Zr5NO2 (C2/c), (100) surface plane, 10.1 Å thick film; HSE06; electronic density of states near the Fermi level (within about 0.2 eV): 0.625 states/eV per atom
Zn2PdCo (P4/mmm); TM; electronic density of states near the Fermi level (within about 0.2 eV): 0.536 states/eV per atom; average electron speed at the Fermi level: 3.446 10⁵ m/s
Ce2Si7 (Cmmm), (110) surface, 11.4 Å film; PBEsol (remark: doubtful: the average over energy may be far from the value at the Fermi level itself, and can even change the other way); electronic density of states near the Fermi level (within about 0.2 eV): 0.920 states/eV per atom
Sn2AgAu (P21/m), (010) surface plane, 6.5 Å thick film; sX-LDA (remark: doubtful); electronic density of states near the Fermi level (within about 0.2 eV): 0.322 states/eV per atom